{"formula": "fluorite-type cobalt disilicide", "sg": "#225", "xc": "AM05", "electronic DOS in a window of about ±0.2 eV centered on the Fermi energy [states/eV per atom]": 0.341, "Fermi velocity averaged over the Fermi surface [10⁵ m/s]": 7.489}
{"formula": "Sr₂ZrTiO₆", "sg": "#87", "case": "-0.5% uniaxial strain along [001]", "xc": "r2SCAN meta-GGA", "a [Å]": 5.651, "length of lattice vector c [Å]": 8.064, "theoretical density [g/cc]": 5.293, "mean nearest-neighbor separation [Å]": 2.104, "shortest Ti–neighbor distance in the first coordination shell [Å]": 1.957, "largest Ti–ligand distance in the first coordination shell [Å]": 1.966}
{"formula": "TaNbP₄", "sg": "#8", "case": "+1.5% uniaxial strain along [100], other dimensions held", "xc": "DFT (PBE)", "energy difference ΔE with respect to the unstrained lattice [meV per atom]": 4.061, "applied uniaxial stress (σ > 0 for tension) [GPa]": 5.446}
{"formula": "InBBi2", "sg": "R3m", "xc": "DFT (PBE)", "electronic DOS in a window of about ±0.2 eV centered on the Fermi energy [states/eV per atom]": 0.541, "Fermi velocity averaged over the Fermi surface [10⁵ m/s]": 6.218}